First-principles data

tetragonal Al2AsP in P-4m2 | hybrid DFT (HSE06) | theoretical direct band gap 2.12 eV | theoretical band gap including spin-orbit coupling 1.83 eV | density ρ 3.06 g/cc | signed distance to the hull of all other phases (positive above) 8 meV per atom